First-principles data

## PdAuNiSn2 (P3m1), +1% biaxial strain in the (10-10) plane, other dimensions held
optB88-vdW results
N(E) within ~0.2 eV of EF: 0.411 states/eV per atom
total energy per atom referenced to zero strain: 2.591 meV/atom
average in-plane normal stress (+ tensile, − compressive): 2.126 GPa

## Ir2Au5 (C2/m)
DFT-PBEsol results
lowest zone-centre optic mode frequency (negative when imaginary): 62.70 cm⁻¹

## ScInS3 (P21/m)
DFT (r2SCAN) results
mean first-shell distance at the S site: 2.563 angstrom

## Cs8AsPI2 (#12)
DFT (LDA) results
volume: 51.7 Å3/atom